Simulation summary

- MoCr2 in Fd-3m: optPBE-vdW atomic volume 13.2 Å³ per atom